Calculated properties

Calculations on an O atom (bonded to 2 In and 1 Ga; 3.30 Å from the defect) at interstitial H (charge +1; as a hydroxyl; nearest metals Ga at 2.5 Å, In at 2.7 Å, In at 2.7 Å, Ga at 2.8 Å and In at 3.1 Å) in amorphous oxide of In and Ga in the atomic ratio 1:1 with r2SCAN (remark: such values missed their lab check; a learned potential made the glass) yield a quadrupole coupling C_Q of ¹⁷O of 5.32 MHz and a field-gradient asymmetry η of 0.30.
Calculations on Hf<sub>Al</sub>-Sc<sub>Al</sub> in wurtzite aluminum nitride (charge -1, spin 1, about Cs symmetry, nucleus: Al with 4 N at 1.87 to 1.92 Å, 4.63 Å from the atom with the most spin) with r2SCAN on HSE06 geometries yield a net spin on the atom (in its Voronoi cell) of 0.010 electrons.
Calculations on an O atom (bonded to 1 In and 2 Ga; 3.19 Å from the defect) at an O vacancy holding two H (charge +2; as one H on metal and a hydroxyl; the missing O was bonded to 2 In and 2 Ga; nearest metals Ga at 1.9 Å, Ga at 2.4 Å, In at 2.5 Å, In at 3.0 Å and In at 3.4 Å) in amorphous In-Ga-Zn oxide (In:Ga:Zn = 2:3:1) with r2SCAN (remark: such values missed their lab check; a learned potential made the glass) yield a quadrupole coupling C_Q of ¹⁷O of 5.96 MHz and a field-gradient asymmetry η of 0.29.
Calculations on the etch step *PH + HF(g) → F (on 1 Ga) + *PH-H (HF splitting its H-F bond; once the site has reacted with 1 HF) on bare GaP(110) (1.25 nm² cell) with r2SCAN+rVV10 yield a P-H distance at the transition state (a bond that the reaction forms) of 1.74 Å, a F-H distance at the transition state (a bond that the reaction breaks) of 1.15 Å and a lower bound on the transition state's imaginary frequency of 377 cm-1.
Calculations on the reaction chd* → cyclo[CH2CHCHCHCHCH]* + H* on Mo(110) precovered with 1.7 PhEt per nm² (1.75 nm² cell, PhEt: ethylbenzene, chd: 1,3-cyclohexadiene) with harmonic transition-state theory on optB88-vdW//rev-vdW-DF2 (remark: the same calculation in rev-vdW-DF2 missed its lab check on clean surfaces' barriers; the layer rearranges into a higher form than its reference, and a lower one may exist; the search may have missed a lower arrangement of the layer; any barrier to entering the layer is left out; may be too fast, as any rise to the separated fragments isn't counted) yield a log10 of the reaction probability per collision from the gas (300 °C, if the layer doesn't block it) of 0.0.
Calculations on In<sub>Sn</sub>-In<sub>Sn</sub> in tetragonal rutile tin dioxide (charge -1, spin 1/2, about Cs symmetry, nucleus: Sn with 6 O at 2.03 to 2.09 Å, 3.71 Å from the atom with the most spin) with DD-PBE0 on HSE06 geometries (remark: the isotropic part lacks core polarization) yield an isotropic ¹¹⁹Sn hyperfine coupling a of 10.9 MHz and an axial ¹¹⁹Sn hyperfine coupling b (A∥ = a + 2b) of -0.43 MHz.
With r2SCAN, we obtain for NiAl (CsCl prototype), Σ3 (111)[1-10] symmetric tilt grain boundary, Zn on Ni site (1 solute atom per 0.57 nm²) (remark: not checked against measurements; the fracture surfaces are metastable) a Rice-Wang change in the work of separation per solute atom (negative if embrittling) (solute left where the cleavage finds it) of -0.88 eV, a change in the work of separation per area (solute left where the cleavage finds it) of -0.25 J/m² and a free-surface segregation energy from a substitutional site in bulk NiAl (negative if bound) (solute left where the cleavage finds it) of -1.40 eV.
With r2SCAN+rVV10//rev-vdW-DF2, we obtain for the surface reaction HCN* → CH* + N* on Al<sub>3</sub>Sc (111), Al/Sc-terminated, carrying 12.1 N per nm² beforehand (1.16 nm² surface supercell) (remark: not checked against measurements; the surface itself rearranges; the layer rearranges into a higher form than its reference, and a lower one may exist; the layer rearranges into a lower form than its reference; the layer has a lower arrangement that the search missed; may include a further rebuilding of the surface) a reaction energy (each species adsorbed separately) of -1.73 eV.
With PBEsol, we obtain for diffusion of the pair of substitutional Cu and a vacancy on Si sites along the (112)[1-10] symmetric tilt grain boundary in C11b MoSi2 (remark: not checked against measurements) a segregation energy from the same defect in bulk MoSi2 (negative if bound) of -2.21 eV.
With r2SCAN on HSE06 geometries, we obtain for Mn<sub>Ga</sub>-Li<sub>i</sub> in α-gallium nitride (charge +1, spin 2, about C1 symmetry, nucleus: Ga with 4 N at 1.93 to 1.96 Å, 3.01 Å from the atom with the most spin) a net spin on the atom (in its Voronoi cell) of 0.009 electrons.
With transition-state theory on rev-vdW-DF2//r2SCAN+rVV10, we obtain for the reaction WF6 → WF5* + F* (dissociative adsorption) on bare GaAs(110) (1.35 nm² cell) (remark: r2SCAN+rVV10 missed its lab check on barriers) a log10 of the rate constant of crossing the barrier in s⁻¹ (from the adsorbed state, 300 °C) of 6.5 and a log10 of the rate constant of crossing the barrier in s⁻¹ (from the adsorbed state, 400 °C) of 7.4.
Calculations on the gas-phase WOF<sub>4</sub>···Al(C<sub>2</sub>H<sub>5</sub>)<sub>3</sub> adduct formed prior to ligand exchange to WO(C<sub>2</sub>H<sub>5</sub>)F<sub>3</sub> and Al(C<sub>2</sub>H<sub>5</sub>)<sub>2</sub>F (2S+1 = 1) with ωB97X-D3(BJ) yield an entropy at 298 K and 1 bar relative to the separated reactants of -170.4 J/(mol K), a W-C distance (additional bond between the two reactants) of 3.09 Å, a W-C Mayer bond order (additional bond between the two reactants) of 0.16 and a total Hirshfeld charge on the first reactant's atoms of 0.15 e.